Simulation summary

Ni2SrGe in Pmmn | r2SCAN | average volume per atom 19.1 A^3/atom
NiVTaB2 in Imm2 | r2SCAN | average volume per atom 10.2 A^3/atom